Calculated properties

[PBE] hexagonal Hf3As2S3 (#189), (10-10) slab, t_film = 18.5 Å: density of states N(E) averaged over approximately EF ± 0.2 eV = 0.140 states/eV per atom
[LDA] trigonal InGaBAs3 (#156): density of states N(E) averaged over approximately EF ± 0.2 eV = 0.044 states/eV per atom
[r2SCAN] orthorhombic Ag2CuAl2 (#71), (010) slab, t_film = 7.8 Å: density of states N(E) averaged over approximately EF ± 0.2 eV = 0.369 states/eV per atom
[PBE] trigonal Si3CGe2 (#156), (11-20) slab, t_film = 7.3 Å: density of states N(E) averaged over approximately EF ± 0.2 eV = 0.228 states/eV per atom